{"formula": "the reaction Ru(Cp)* + O* → Ru(cyclo[CCHCHCHCH])* + OH* on Ru(10-11)", "xc": "harmonic transition-state theory on rev-vdW-DF2", "remark": "this method missed its lab check on barriers; an adsorbate's ring lies on the surface, and has nearly left its metal", "log10 of the backward rate constant in s⁻¹ (300 °C, per site at unit coverages)": 3.5}
{"formula": "Al(dmap)(CH3) adsorbed on Al-terminated θ-CuAl2(001) precovered with 3.3 dmap per nm²", "case": "1.83 nm² cell, dmap: 1-dimethylamino-2-propoxide", "xc": "optB88-vdW//rev-vdW-DF2", "remark": "the same calculation in rev-vdW-DF2 missed its lab check on clean surfaces", "formation energy (against Al(s), CH4(g), H2O(g), NH3(g) and H2(g)) [eV]": 4.23}